{"compound": "AuTa", "system": "(101)-oriented film, about 12 Å thick ({111} on the underlying cubic axes), with Zr for the outermost Ta", "method": "HISS", "calculated energy band gap [eV]": 0.00}
{"compound": "Al₂GaAsSb₂", "space_group": "I-4m2, No. 119", "method": "TASK", "electron effective mass m* [mₑ]": 0.14}
{"compound": "LaPtAuSi2", "space_group": "P4/nmm", "system": "(100) surface, 12.9 Å film", "method": "r²SCAN+SOC", "remark": "doubtful: it includes the strain energy of another functional's geometry", "surface energy per unit area [J m-2]": 1.38}
{"compound": "MoVTa", "system": "(100)-oriented film, about 8 Å thick (on the ordered crystal's own axes)", "method": "rMS-RPBEl", "work function Φ [eV]": 3.71}
{"compound": "Ga₃In₅Se₈", "space_group": "Pm, No. 6", "system": "neutral Va_Se defect (site 8 of 8), 32-atom cell", "method": "HISS", "calculated largest energy gap near the Fermi level [eV]": 1.056, "calculated gap between the highest occupied and lowest unoccupied levels [eV]": 1.056}
{"compound": "hexagonal close-packed Al", "system": "Ga_Al defect, 1 in 48", "method": "LDA", "remark": "doubtful: it includes the strain energy of another functional's geometry", "substitution energy [eV]": 0.06}
{"compound": "Ba₅P₄(001) surface", "space_group": "Cmce, No. 64", "system": "16.7 Å film", "method": "GGA-PBEsol", "remark": "doubtful: this method may have relaxed the cell to another structure than the given one", "conduction band minimum below the vacuum level [eV]": 1.25}
{"compound": "ZnAg₂CaF₈(010) surface", "space_group": "C2/m, No. 12", "system": "3.4 Å film", "method": "GGA-PBEsol", "electronic density of states near the Fermi level (within about 0.2 eV) [states/eV per atom]": 0.667}
{"compound": "NiPtCo₂Fe₂", "space_group": "P-3m1, No. 164", "method": "EAM (force field)", "C44 [GPa]": 57.74, "polycrystalline Poisson's ratio ν (Hill average)": 0.358, "longitudinal wave velocity of the polycrystalline aggregate [km/s]": 5.101, "polycrystalline transverse sound velocity [km/s]": 2.400, "elastic-constant Debye temperature TD [K]": 357.0}
{"compound": "Al₂Co₅Ti₃(110) surface", "space_group": "P4/mmm, No. 123", "system": "8.2 Å film", "method": "r²SCAN", "remark": "doubtful", "surface energy per unit area [J m-2]": 2.27}
{"compound": "Zn₅SSe₂Te₂(100) surface", "space_group": "I-4m2, No. 119", "system": "4.1 Å film", "method": "r²SCAN", "calculated energy band gap [eV]": 2.19}
{"compound": "Nb₂MgS₄(001) surface", "space_group": "Pnnm, No. 58", "system": "5.0 Å film", "method": "HISS", "conduction band minimum below the vacuum level [eV]": 4.30}